DFT results

Crystal	Case	Functional	Remark	Initial-state O 1s binding energy relative to the average for oxygen in the defect-free film [eV]	O 1s binding energy shift without final-state effects, relative to the same atom in the absence of the defect [eV]
amorphous indium gallium zinc oxide with an atomic ratio of In:Ga:Zn = 1:1:4	O atom (bonded to 2 Ga and 2 Zn; 2.70 Å from the defect) at an O vacancy holding two H (charge +2; as one H on metal and a hydroxyl; the missing O was bonded to 2 Ga and 1 Zn; nearest metals Ga at 1.8 Å, Zn at 1.9 Å, Ga at 2.0 Å, Ga at 3.2 Å and Ga at 3.4 Å)	DFT-r2SCAN	not checked against measurements; a learned potential made the glass; without the cell's charged background, about 0.2 eV higher per unit of positive charge; with the core hole its sign may differ	0.72	0.27
underdense amorphous InGaZnO4 of density 5.53 g/cm³	O atom (bonded to 4 In; to 3 In without the defect; 2.91 Å from the defect) at an O vacancy holding one H (charge -1; as H on metal; the missing O was bonded to 1 In, 1 Ga and 1 Zn; nearest metals Zn at 1.8 Å, In at 2.4 Å, Ga at 2.8 Å, In at 2.9 Å and Zn at 3.0 Å)	DFT-r2SCAN	not checked against measurements; a learned potential made the glass; metals trap two of the electrons, and in HSE06 such forms are almost never as stable as charge +1; includes a lasting rearrangement of the glass; without the cell's charged background, about 0.2 eV higher per unit of positive charge; with the core hole its sign may differ	-0.03	0.04
amorphous In-Ga-Zn oxide (In:Ga:Zn = 5:1:6)	O atom (bonded to 1 In and 2 Zn; 3.18 Å from the defect) at interstitial H (charge +1; as a hydroxyl; nearest metals Zn at 2.5 Å, In at 2.6 Å, In at 2.7 Å, In at 3.1 Å and Ga at 3.2 Å)	DFT-r2SCAN	not checked against measurements; a learned potential made the glass; without the cell's charged background, about 0.2 eV higher per unit of positive charge; with the core hole its sign may differ	-0.27	0.14
a-Ga2O3	O atom (bonded to 3 Ga; 1.54 Å from the defect) at interstitial H (charge -1; as a hydroxyl; nearest metals Ga at 2.4 Å, Ga at 2.5 Å, Ga at 2.5 Å, Ga at 2.6 Å and Ga at 2.7 Å)	DFT-r2SCAN	not checked against measurements; a learned potential made the glass; metals trap two of the electrons, and in HSE06 such forms are almost never as stable as charge +1; includes a lasting rearrangement of the glass; without the cell's charged background, about 0.2 eV higher per unit of positive charge; with the core hole its sign may differ	0.26	-0.44
amorphous indium gallium zinc oxide with an atomic ratio of In:Ga:Zn = 2:2:1	O atom (bonded to 2 Ga and 1 Zn; 3.85 Å from the defect) at interstitial H (charge -1; as H on metal; nearest metals In at 1.9 Å, In at 2.0 Å, Ga at 2.6 Å, Ga at 3.1 Å and In at 3.1 Å)	DFT-r2SCAN	not checked against measurements; a learned potential made the glass; usually not the lowest form at this charge; without the cell's charged background, about 0.2 eV higher per unit of positive charge; with the core hole its sign may differ	0.26	-0.02
non-crystalline In-Ga oxide of metal composition In:Ga = 3:1	O atom (bonded to 4 In; 3.86 Å from the defect) at interstitial H (charge -1; as a hydroxyl; nearest metals In at 2.6 Å, In at 2.6 Å, In at 2.6 Å, In at 2.8 Å and In at 3.1 Å)	DFT-r2SCAN	not checked against measurements; a learned potential made the glass; it may ionize in a larger cell; metals trap two of the electrons, and in HSE06 such forms are almost never as stable as charge +1; includes a lasting rearrangement of the glass; without the cell's charged background, about 0.2 eV higher per unit of positive charge; with the core hole its sign may differ	-0.24	-0.49
amorphous indium gallium zinc oxide with an atomic ratio of In:Ga:Zn = 4:2:3	O atom (bonded to 1 In, 1 Ga and 1 Zn; 2.79 Å from the defect) at an O vacancy (charge 0; the missing O was bonded to 2 In, 1 Ga and 1 Zn; nearest metals In at 1.7 Å, Zn at 1.9 Å, In at 2.5 Å, Ga at 2.6 Å and Zn at 3.5 Å)	DFT-r2SCAN	not checked against measurements; a learned potential made the glass; it may ionize in a larger cell; with the core hole its sign may differ	-0.07	0.20
amorphous In-Ga-Zn oxide (In:Ga:Zn = 1:1:2)	O atom (bonded to 2 In and 2 Zn; 3.91 Å from the defect) at interstitial H (charge +1; as a hydroxyl; nearest metals Zn at 2.2 Å, Zn at 2.4 Å, Zn at 2.5 Å, Ga at 2.5 Å and In at 2.7 Å)	DFT-r2SCAN	not checked against measurements; a learned potential made the glass; without the cell's charged background, about 0.2 eV higher per unit of positive charge; with the core hole its sign may differ	0.48	0.80
amorphous indium gallium zinc oxide with an atomic ratio of In:Ga:Zn = 2:1:3	O atom (bonded to 1 In, 1 Ga and 1 Zn; 3.04 Å from the defect) at interstitial H (charge -1; as a hydroxyl; nearest metals Zn at 2.4 Å, Zn at 2.5 Å, In at 2.6 Å, In at 2.6 Å and In at 2.7 Å)	DFT-r2SCAN	not checked against measurements; a learned potential made the glass; metals trap two of the electrons, and in HSE06 such forms are almost never as stable as charge +1; includes a lasting rearrangement of the glass; without the cell's charged background, about 0.2 eV higher per unit of positive charge; with the core hole its sign may differ	0.06	-0.13
non-crystalline Ga-Zn oxide of metal composition Ga:Zn = 1:2	O atom (neighbours Ga at 1.95 Å (which has 4 O), Zn at 1.99 Å (4 O), Zn at 2.14 Å (4 O), Zn at 2.15 Å (3 O); 2.77 Å from the defect) at an O vacancy holding one H (charge -1; as H on metal; the missing O was bonded to 2 Ga and 2 Zn; nearest metals Ga at 1.8 Å, Zn at 2.6 Å, Zn at 2.8 Å, Zn at 3.3 Å and Zn at 3.4 Å)	DFT-r2SCAN	not checked against measurements; a learned potential made the glass; metals trap two of the electrons, and in HSE06 such forms are almost never as stable as charge +1; includes a lasting rearrangement of the glass; without the cell's charged background, about 0.2 eV higher per unit of positive charge; with the core hole its sign may differ	0.06	0.74
non-crystalline In-Zn oxide of metal composition In:Zn = 1:2	O atom (bonded to 2 In and 2 Zn; 3.49 Å from the defect) at interstitial H (charge -1; as H on metal; nearest metals Zn at 1.6 Å, Zn at 1.8 Å, Zn at 2.3 Å, Zn at 3.1 Å and In at 3.3 Å)	DFT-r2SCAN	not checked against measurements; a learned potential made the glass; usually not the lowest form at this charge; includes a lasting rearrangement of the glass; without the cell's charged background, about 0.2 eV higher per unit of positive charge; with the core hole its sign may differ	-0.31	-0.03
non-crystalline In-Ga oxide of metal composition In:Ga = 1:1	O atom (bonded to 1 In and 2 Ga; 3.70 Å from the defect) at an O vacancy holding one H (charge +1; as H on metal; the missing O was bonded to 2 In and 1 Ga; nearest metals In at 1.8 Å, In at 2.0 Å, Ga at 2.8 Å, In at 3.6 Å and Ga at 3.7 Å)	DFT-r2SCAN	not checked against measurements; a learned potential made the glass; includes a lasting rearrangement of the glass; without the cell's charged background, about 0.2 eV higher per unit of positive charge; with the core hole its sign may differ	0.54	0.49